Calculated properties

LAK on r²SCAN geometries run on amorphous Ga-Zn mixed oxide with a molar Ga-to-Zn ratio of 1:5, Zn atom (bonded to 4 O at 1.88 to 2.12 Å), non-defective cell, melt-quench realization 3 (remark: such values missed their lab check; a learned potential made the glass) finished: ⁶⁷Zn NMR quadrupolar coupling parameter C_Q = 25.7 MHz